First-principles data

According to r2SCAN+DMFT at 600 K with a fixed double counting, CoOs₃ (space group Pm-3m) has a sensitivity of the electrical resistivity to a factor-of-ten decrease in the assumed scattering rate of 89 %.
According to DFT-r2SCAN, a (11-3)-oriented Sr₃RuO₆ surface (space group P2₁/c) has an E_surf of 0.86 J/m2.
According to DFT-r2SCAN, NbIr (space group Pmma) has a rigidity modulus of 94 GPa and a Young's modulus of 254 GPa. Experiment gives NbIr (L1_0, P4/mmm) a Young's modulus of 268 GPa.
According to DFT-HSE06, Al₂GeSe (space group P-4m2) has a volume per atom of 23.9 A^3/atom.
At the r2SCAN+rVV10 level, ZnMnGa₄Se₈ (space group P-4) shows a theoretical density of 5.06 g/cm^3, a decomposition energy ΔE_d (compound minus competing phases) of 1 meV per atom and an E_coh of 3.54 eV atom⁻¹.
At the DFT-r2SCAN level, a (150)-oriented LiZn₃Ga surface (space group Cmcm) shows an E_surf of 0.83 J/m2.
At the r2SCAN+rVV10 level, BaCdSbH (space group P4/nmm) shows a rigidity modulus of 22 GPa and a Young's modulus of 55 GPa.
At the DFT-HSE06 level, InAl₂N₃ (space group Cmc2₁) shows a computed band-gap energy of 3.54 eV.
According to DFT-r2SCAN, Fe₂Rh₅Ge (space group Pbam) has a maximum atomic magnetic moment μ_max of 3.44 μB, a volume magnetization μ_0M of 1.07 T, a magnitude of the spin polarization at the Fermi level of 5 % and an energy advantage of parallel spin alignment over the best alternative arrangement of 71 meV per magnetic atom.
At the DFT-r2SCAN level, Heusler Co₂ZnGe shows a ΔH_f of -0.03 eV atom⁻¹.
According to DFT-r2SCAN, ScNbSi (space group Pnma) has a rigidity modulus of 61 GPa and a Young's modulus of 157 GPa.
According to Boltzmann equation in the hybrid HSE06, with As's mass set to 31, boron subarsenide (B₆As) (temperature: 300, mass of: As, mass: 31.0) has a direction-averaged lattice thermal conductivity κ_lat at 300 K from the HSE06 phonon BTE with one element's atomic mass altered of 189.26 W/m·K, a κ_L along the highest-κ_L direction with one element's mass modified (BTE, HSE06, 300 K) of 195.04 W/m·K, a lowest directional κ_L at 300 K from the HSE06 phonon Boltzmann transport equation with one element's mass modified of 177.69 W/m·K, a HSE06 BTE anisotropy factor of κ_lat (max/min over directions) at T = 300 K with the mass of one atomic species changed of 1.10, a directionally averaged lattice thermal conductivity of the isotopically pure crystal at 300 K from the Boltzmann transport equation using HSE06, with an altered atomic mass for one element of 211.70 W/m·K and a mean frequency-normalised phonon broadening at 300 K from HSE06 Boltzmann transport with one element's atomic mass artificially changed of 0.10 %.
According to DFT-r2SCAN, a (201)-oriented BaLa₂PdO₅ surface (space group P4/mbm) has an E_surf of 1.26 J/m2.
According to DFT-r2SCAN, Sr₃Si₉B₃₆C (space group R3m) has a static relative permittivity of 10.1.
According to DFT-r2SCAN, YAlGeO5 (space group Pbam) has a theoretical density of 5.27 g/cm^3, a decomposition energy ΔE_d (compound minus competing phases) of -19 meV per atom and an E_coh of 6.24 eV atom⁻¹.
At the derived from AMSET without the carriers' screening of phonons (r2SCAN's bands fitted to HSE06's, with spin-orbit coupling), and from the phonons' Boltzmann equation (r2SCAN+rVV10) level, Sr₂PBr (space group R-3m) shows a ZT_max (p-type, T = 900 K, κ_ph scaled from 300 K) of 0.551.